At the r²SCAN level, Ta2WC3 (P63/mmc) shows a density of 14.89 g/cm³, an energy above competing phases of 106 meV/atom, a cohesive energy of 8.20 eV/atom and a states at Fermi level of 0.24 per eV per atom.